Within optB88-vdW//r2SCAN+rVV10, the reaction N-H* + Ru(acac)3 → N-Ru(acac)2* + Hacac (Ru(acac)3 = tris(acetylacetonato)ruthenium) on a-Si3N4 with an areal density of 4.3 per nm² for NH2 and 4.3 per nm² for NH (2.33 nm² cell) (remark: r2SCAN+rVV10 missed its lab check on barriers; its edge-sharing tetrahedra may be unusually reactive; one patch of a glass that a learned potential made; the slab has a lower form) is found to have an activation barrier (from the adsorbed state) of 1.50 eV and a transition-state energy (relative to the separated reactants) of 0.15 eV. Within RPBE ΔSCF on r2SCAN+rVV10 geometries, a surface Ru atom (bonded to 9 Ru, and to Mo of the adsorbate; 0.1 Å below the adsorbate-free surface's top heavy atom) beside intact adsorbed MoO2Cl2 on clean Ru(0001) (coverage 0.99 per nm²) (remark: its lab check passed, but had no case like this; partly dissociated, with a bond stretched by over 18%; at best metastable, as a reacted form is lower) is found to have a core-level Ru 3d5/2 binding energy (from the Fermi level, calibrated to one measured line) of 279.73 eV and a core-level Ru 3d5/2 binding-energy shift (relative to the substrate's own line) of -0.27 eV.